With Boltzmann equation in r²SCAN, we obtain for Mg2SeS (space group P-4m2) (temperature: 300, grain: 1) a r2SCAN BTE lattice thermal conductivity at 300 K, averaged over x, y and z of 20.40 W m⁻¹ K⁻¹, a 300 K lattice thermal conductivity (LTC) in the lowest-κ direction from r2SCAN Boltzmann transport calculations of 17.12 W m⁻¹ K⁻¹, a ratio of largest to smallest principal lattice thermal conductivity at 300 K from the phonon Boltzmann equation at the r²SCAN level of 1.29, an average phonon linewidth-to-frequency ratio at 300 K from the Boltzmann transport equation with r2SCAN of 0.71 %, an off-diagonal share of the lattice thermal conductivity at 300 K from r2SCAN Boltzmann transport of 0.32 % and an isotropically averaged lattice contribution to the thermal conductivity at 300 K for a crystallite size of 1 nm (Boltzmann equation, r2SCAN functional) of 0.712 W m⁻¹ K⁻¹.
With HSE, we obtain for KNaTiO3 (space group C2/c) a mean atomic volume of 14.4 Å^3/atom.